Computed values

Q: What does PET-OMat-S (machine-learned potential) give for CdZnP4 (#22)?
A: The Voigt–Reuss–Hill shear modulus is 29.38 GPa, the Hill-averaged Young's modulus is 72.98 GPa, the Poisson's ratio (Voigt–Reuss–Hill average) is 0.242, the longitudinal wave velocity of the polycrystalline aggregate is 4.662 km s⁻¹, the vt (polycrystal) is 2.720 km s⁻¹ and the ΘD (elastic) is 325.5 K.

Q: What does SevenNet-l3i5 (machine-learned potential) give for Ta2CrN3 (#71)?
A: The Voigt–Reuss–Hill shear modulus is 60.66 GPa and the Hill-averaged Young's modulus is 171.4 GPa.

Q: What does TASK give for InGaO3 (Cm)?
A: The calculated smallest valence-to-conduction band gap at the same k-point is 2.578 eV.
Measurements on InGaO3 (β-Ga2O3 type, C2/m) find a band gap of 3.3 eV (approximate).

Task: estimate the PET-OMAD-S+D3(BJ) (machine-learned potential) result for Al2PAs (R3m) (-3.6% biaxial strain in the (11-20) plane, other dimensions held).
Answer: E_strain 34.24 meV atom⁻¹ and ⟨σ∥⟩ (tension positive) -7.797 GPa